Task: estimate the r2SCAN result for Pd4AsN7 in R3.
Answer: energy of mixing from PdN2 and PdAs2 in the Pa-3 structure 120.7 meV/atom